{"formula": "cubic Mo6PtGa", "sg": "#200", "xc": "r2SCAN+SOC", "formation energy per atom [eV/atom]": -0.16}
{"formula": "tetragonal ordered CoGa0.5Al0.5", "sg": "#123", "xc": "HSE06", "calculated electronic band gap [eV]": 0.00}